DFT results

Task: estimate the r2SCAN+rVV10 result for Al2Te5 (C2/m).
Answer: hole density-of-states effective mass 1.3 m_e, effective density of states for holes at T = 300 K 3.7e+19 per cm³ and energy offset between the first and second valence bands 0.23 eV

Q: What does DFT-r2SCAN give for orthorhombic YVNi2Sn2 (Pmn2_1)?
A: The electron effective mass m* is 1.30 m_e.